Simulation summary

formula, space group, case, functional, remark, result
amorphous In-Zn-O with In:Zn = 1:1, -, "O atom (bonded to 3 In and 1 Zn; 3.49 Å from the defect) at an O vacancy holding one H (charge -1; as H on metal; the missing O was bonded to 3 In and 1 Zn; nearest metals In at 1.7 Å, In at 2.3 Å, In at 2.5 Å, In at 2.5 Å and Zn at 3.5 Å)", LAK on r2SCAN geometries, "such values missed their lab check; a learned potential made the glass; it may ionize in a larger cell; metals trap two of the electrons, and in HSE06 such forms are almost never as stable as charge +1", quadrupole coupling C_Q of ¹⁷O -2.36 MHz
silver, "Fm3̄m, cubic", "Pt_Ag, 108-site supercell", r2SCAN meta-GGA, -, Bader charge of Pt -0.52 e; shortest Pt-Ag distance 2.88 Å; displacement of Pt off the lattice site 0.00 Å; coordination number of Pt 12; relaxation volume -3.6 Å³; isotropic value of the elastic dipole tensor -2.3 eV